Computed values

Formula & Case & Functional & Remark & Estimated final outward KE of escaped HfF3(OH) following a recoil of 19.81 eV [eV] \\
\hline
fluorinated monoclinic HfO2(001), with 7.6 bridging F per nm², then modified (added HF: 0.9 per nm²) & recoil ejection of HfF3 from the surface, outward-normal kick to the whole HfF3 group incl. shared ligands, 4 Hf-O and 2 F-Hf bonds to the surface, Hf 1.74 Å below the highest atom, 1.06 nm² cell, 0 K & r2SCAN molecular dynamics & not checked against measurements & 8.98 \\